Calculated properties

We ran r2SCAN on Y6Ru4AgAu (I4/mmm) and found that its E_form is -0.49 eV per atom.